{"formula": "ScAl2N3", "sg": "P63mc", "xc": "r²SCAN", "calculated Eg^dir [eV]": 3.612}